Computed values

At the r2SCAN+rVV10 level, the (10-2) surface plane of Hf3C2O (space group C2/m, no. 12) shows a work function Φ of 2.61 eV. According to DFT (r2SCAN), the (112) surface plane of Pt2MnSi (space group Cmcm, no. 63) has a work function Φ of 4.88 eV. According to DFT (r2SCAN), the (101) surface plane of ErNiIr (space group Imma, no. 74) (no spin) has a work function Φ of 3.12 eV. At the DFT (r2SCAN) level, the (10-12) surface of TlY3N2 (space group P63/mmc) shows a work function Φ of 3.00 eV.